PET-OMat-S (machine-learned potential) predicts that LiY2AuO2Te2 in P-4m2 (+1.6% [100] uniaxial strain) has an energy relative to the unstrained cell of 1.563 meV/atom and a uniaxial stress, positive in tension of 1.584 GPa.